First-principles data

Calculations on rhombohedral CsK2InBr6 (R3) with r²SCAN+rVV10 yield a CBM effective mass of 0.93 m₀.